Within rMS-RPBEl, neutral V_{Cr} in NaCaCrH6 (F-43m) (36-atom supercell, elemental reference states) (remark: doubtful: it includes the strain energy of another functional's geometry) is found to have a formation enthalpy of 2.60 eV.
Within r2SCAN+SOC, neutral Al_{Ge} in Al5Ge (Cmmm) (supercell of 36 atoms, under germanium-rich conditions) (remark: doubtful: it includes the strain energy of another functional's geometry) is found to have a formation enthalpy of -0.77 eV.
Within LDA, neutral Ga_{i} in Ga2SSe2 (I41md) (50-atom supercell, elemental reference states) (remark: doubtful: it includes the strain energy of another functional's geometry) is found to have a formation enthalpy of 1.16 eV.
Neutral V_{Si} (site 2 of 5) in Si5C (P-3m1) (supercell of 36 atoms, under silicon-rich conditions) was studied in PBEsol, where its formation enthalpy equals 1.47 eV.
Within OFR2, a neutral La vacancy in BaMg2LaCo (P4/mmm) (30-atom cell, from the pure elements) (remark: doubtful: it includes the strain energy of another functional's geometry) is found to have a formation enthalpy of 2.13 eV.
Neutral V_{Zr} (next to 4 In and 8 Zr) in HfZr6In (P4/mmm) (32-atom supercell, elemental reference states) was studied in PET-OMAD-S (machine-learned potential), where its formation enthalpy equals 1.67 eV.
Neutral V_{Ti} in Ti2W (P-3m1) (supercell of 27 atoms, under titanium-rich conditions) was studied in OFR2 (remark: doubtful: it includes the strain energy of another functional's geometry), where its formation enthalpy equals 2.91 eV.
Within optB88-vdW, a neutral Sn vacancy in HfSnS2Te2 (P-3m1) (24-atom cell, from the pure elements) (remark: doubtful: it includes the strain energy of another functional's geometry) is found to have a formation enthalpy of 3.38 eV.